| Formula | Case | Theory | Remark | Result |
|---|---|---|---|---|
| H/Si(100)-(2×1) at one H per dimer atom | reaction Si-H* + Ru(EtCp)(dmpd) → Si-Ru(EtCp)* + Hdmpd (Ru(EtCp)(dmpd) = (2,4-dimethylpentadienyl)(ethylcyclopentadienyl)ruthenium), 1.18 nm² periodic slab model | rev-vdW-DF2//r2SCAN+rVV10 | not checked against measurements | ΔE<sub>r</sub> for forming the adsorbed products from the non-interacting reactants -0.51 eV; overall reaction energy, separated reactants to separated products 1.09 eV; by-product desorption energy 1.60 eV |
| m-hafnium dioxide | substitutional Li impurity at the Hf site, 1×10²⁰ cm⁻³ of defects in the -3 charge state, neglecting phonon-carrier scattering | PBEsol (partly with r2SCAN force constants) + T-matrix and Boltzmann transport | the same calculation in r2SCAN missed its lab check on dopants that give free carriers; the defect's scattering is probably a little low; the host's anharmonic force constants fit less well than usual; rough, as an atom is too loosely held to be harmonic | mean inverse phonon lifetime at 1.5 THz from defect-induced force-constant changes alone 65 ns⁻¹; mean inverse phonon lifetime at 2 THz from defect-induced force-constant changes alone 68 ns⁻¹; mean inverse phonon lifetime at 3 THz from defect-induced force-constant changes alone 92 ns⁻¹; mean inverse phonon lifetime at 4 THz from defect-induced force-constant changes alone 88 ns⁻¹; mean inverse phonon lifetime at 6 THz from defect-induced force-constant changes alone 110 ns⁻¹; mean inverse phonon lifetime at 8 THz from defect-induced force-constant changes alone 110 ns⁻¹ |
| dissociation of adsorbed cyclo[CH<sub>2</sub>CH<sub>2</sub>CHCHCH] into adsorbed cyclopentadiene and H on the Si-terminated (110) surface of Mo<sub>3</sub>Si | - | RPBE//rev-vdW-DF2 | not checked against measurements | ΔE<sub>rxn</sub> (species adsorbed separately) 0.61 eV |
| single interstitial Cu atom in a-Ta<sub>36</sub>Si<sub>14</sub>N<sub>50</sub> | starting positions at the largest voids, after relaxation, mean over sites | r2SCAN meta-GGA | not checked against measurements; a learned potential made the glass; the glass settled further at some sites | E<sub>sol</sub> vs. bulk Cu 0.73 eV |
| Sc in place of Ga paired with O in place of N at the 180° domain wall on (21-30) in wurtzite GaN | an IDB* with a kink every 2½ cells, whose step moves those kinks, charge +1, defect at (0.333, 0.667, 0) and (0.333, 0.667, -0.5) of the non-polar parent's cell, one defect per 87 Å² of wall | LDA on r2SCAN+rVV10 geometries | not checked against measurements | domain-wall propagation barrier in the absence of the defect, at equal wall area 1.146 eV |
| gaseous SiMe3(NC4H8) | name: trimethyl(pyrrolidino)silane | binary-encounter-Bethe (BEB) theory on Hartree-Fock orbitals with an ωB97M-V threshold | not checked against measurements | total electron ionization cross section at 50 eV 22.5 Å²; total electron ionization cross section at 70 eV 23.9 Å²; total electron ionization cross section at 100 eV 23.2 Å²; total electron ionization cross section at 200 eV 18.3 Å²; total electron ionization cross section at 500 eV 10.7 Å²; total electron ionization cross section at 1000 eV 6.44 Å² |
| elementary step CH<sub>3</sub>NHC* + * → CH<sub>3</sub>NC* + H* on Mo(110) | - | harmonic transition-state theory on RPBE//rev-vdW-DF2 | - | log10 of the rate constant of the forward reaction in s⁻¹ at 200 °C 3.6; log10 of the rate constant of the forward reaction in s⁻¹ at 300 °C 5.3; log10 of the rate constant of the forward reaction in s⁻¹ at 400 °C 6.5; log10 of the reverse rate coefficient in s⁻¹ per surface site at 300 °C, for unit coverages of the reacting species -0.9 |
| AlAs (aluminium arsenide) | substitutional Se impurity at the As site, q = +1, without phonon-carrier scattering | r2SCAN + T-matrix and Boltzmann transport | this method missed its lab check on dopants that give free carriers; the defect's scattering is probably a little low; the change in the bonds probably reaches beyond the atoms calculated | κ<sub>lat</sub>(300 K) at a defect concentration of 1×10¹⁷ cm⁻³ 101 W/mK; 300 K lattice thermal conductivity at a defect density of 1E18 cm-3 100 W/mK; lattice heat conductivity for 1 × 10¹⁹ defects per cubic centimeter at 300 K 98.9 W/mK; 300 K lattice thermal conductivity at a defect density of 1E20 cm-3 87.8 W/mK; phononic thermal conductivity at 300 K with 1 × 10²¹ defects per cubic centimetre 52.9 W/mK |